Calculated properties

Formula & Case & Method & Remark & Result \\
\hline
Co(PF$_{2}$)* → Co* + PF$_{2}$* on the Al/Co-terminated (110) surface of CoAl & - & harmonic transition-state theory on rev-vdW-DF2 & this method missed its lab check on barriers; the program warned about an electronic state & log10 k$_{b}$ (s⁻¹ per site, unit coverages) at 300 °C 6.2 \\
the reaction cyclo[CH(SiCl2)CHCHCHCH]* → (Cp)* + SiCl2* on Si-terminated C54-TiSi2(111) & - & harmonic transition-state theory on rev-vdW-DF2 & this method missed its lab check on barriers; the surface itself rearranges & log10 k$_{b}$ (s⁻¹ per site, unit coverages) at 300 °C 9.0 \\
conversion of adsorbed CH$_{2}$ICO and adsorbed oxygen into adsorbed CHICO and adsorbed OH on Ru(0001) & - & harmonic transition-state theory on rev-vdW-DF2 & this method missed its lab check on barriers; the barrier may be too low, as DFT didn't follow the whole path; a reactant or product has no intact minimum & log10 k$_{b}$ (s⁻¹ per site, unit coverages) at 300 °C -2.2 \\
CHCC(a) → CHC(a) + C(a), Al$_{3}$Sc(111), Al/Sc termination & - & harmonic transition-state theory on rev-vdW-DF2 & this method missed its lab check on barriers; an adsorbed atom has sunk below the surface; a much lower path may exist & log10 k$_{b}$ (s⁻¹ per site, unit coverages) at 300 °C 3.1 \\
the reaction AlH(CH3)2I* → AlH(CH3)I* + CH3* on Al-terminated Al3Ti(110) & - & harmonic transition-state theory on r2SCAN+rVV10//rev-vdW-DF2 & the same calculation in rev-vdW-DF2 missed its lab check on barriers; only an estimate, as no saddle converged & log10 k$_{b}$ (s⁻¹ per site, unit coverages) at 300 °C 10.3 \\
surface reaction MoO$_{2}$Cl$_{2}$* + SiCl$_{3}$* ⟶ MoO$_{2}$Cl* + SiCl$_{4}$* on the Si-terminated tetragonal MoSi$_{2}$(112) slab & - & harmonic transition-state theory on r2SCAN+rVV10//rev-vdW-DF2 & the same calculation in rev-vdW-DF2 missed its lab check on barriers; the surface itself rearranges; further bonds break past the saddle & log10 k$_{b}$ (s⁻¹ per site, unit coverages) at 300 °C 0.7 \\
elementary step Co(CO)$_{2}$(NO)* + * → Co(CO)(NO)* + CO* on Co(0001) & - & harmonic transition-state theory on r2SCAN+rVV10//rev-vdW-DF2 & the same calculation in rev-vdW-DF2 missed its lab check on barriers; a ligand is bound by another atom than usual & log10 k$_{b}$ (s⁻¹ per site, unit coverages) at 300 °C 7.7 \\
reaction of adsorbed Al(CH$_{3}$)$_{3}$ with adsorbed MoF$_{6}$ to form adsorbed Al(CH$_{3}$)$_{3}$F and MoF$_{5}$ on Mo(321) & - & harmonic transition-state theory on RPBE//rev-vdW-DF2 & a bond is so stretched that an adsorbate may be little more than its pieces; only an estimate, as no saddle converged; a reactant or product has no intact minimum & log10 k$_{b}$ (s⁻¹ per site, unit coverages) at 300 °C -5.6 \\
cleavage of hydrogen from surface-bound SiH$_{2}$I$_{2}$, with SiHI$_{2}$ and H both staying adsorbed, on NbSi$_{2}$(10$\bar{1}$2) terminated by silicon & - & harmonic transition-state theory on rev-vdW-DF2 & this method missed its lab check on barriers; it probably has a faster way to split; no saddle, as the path falls straight to the products; further bonds break past the saddle & log10 k$_{b}$ (s⁻¹ per site, unit coverages) at 300 °C 10.2; log10 of the reactive sticking coefficient at 300 °C 0.0 \\
surface reaction NH$_{2}$(ads) + O(ads) → NH(ads) + OH(ads) on γ-TiAl(110), Al-terminated & - & harmonic transition-state theory on optB88-vdW//rev-vdW-DF2 & the same calculation in rev-vdW-DF2 missed its lab check on barriers; the saddle has no imaginary mode on a rigid slab & log10 k$_{b}$ (s⁻¹ per site, unit coverages) at 300 °C 10.5 \\
reaction ring-C6* → chain-C6* on Ru/Si-terminated CsCl-type RuSi(110) & chain-C6: a chain of bare carbon atoms, ring-C6: a ring of bare carbon atoms & harmonic transition-state theory on RPBE//rev-vdW-DF2 & - & base-10 logarithm of the reverse reaction rate constant in s⁻¹ at 300 °C -3.0 \\
*CH$_{3}$OH → *CH$_{3}$O + *H on CO*-precovered Rh(111), 9.9 CO* nm⁻² & supercell area of 1.01 nm² & harmonic transition-state theory on RPBE//rev-vdW-DF2 & the barrier may be too high, as the path starts above the reactants' lowest state & log10 k$_{b}$ (s⁻¹ per site, unit coverages) at 300 °C 6.0; log10 of the reactive sticking coefficient at 300 °C, neglecting site blocking by the layer -20.2 \\
reaction SiH3OCH(CH2N(CH3)2)(CH3)* → SiH2OCH(CH2N(CH3)2)(CH3)* + H* on Ni/Si-terminated NiSi(010) (axes b < a < c) & - & harmonic transition-state theory on RPBE//rev-vdW-DF2 & it probably has a faster way to split & log10 k$_{b}$ (s⁻¹ per site, unit coverages) at 300 °C 6.5; log10 of the reactive sticking coefficient at 300 °C -9.6 \\
WCl$_{4}$* → WCl$_{3}$* + Cl* on the Si-terminated tetragonal WSi$_{2}$(112) surface & - & harmonic transition-state theory on RPBE//rev-vdW-DF2 & no saddle, as the path falls straight to the products; a reactant or product has no intact minimum & log10 k$_{b}$ (s⁻¹ per site, unit coverages) at 300 °C -5.7 \\
cleavage of hydrogen from surface-bound HCHO, with HCO and H both staying adsorbed, on Al$_{3}$Ta(110) terminated by aluminum & - & harmonic transition-state theory on optB88-vdW//rev-vdW-DF2 & the same calculation in rev-vdW-DF2 missed its lab check on barriers; a lower minimum than the products' lies just after the saddle & log10 k$_{b}$ (s⁻¹ per site, unit coverages) at 300 °C 11.8 \\
elementary step Ir(CO)$_{4}$* + * → Ir(CO)$_{3}$* + CO* on Ir(111) & - & harmonic transition-state theory on RPBE//rev-vdW-DF2 & - & log10 k$_{b}$ (s⁻¹ per site, unit coverages) at 300 °C 2.2 \\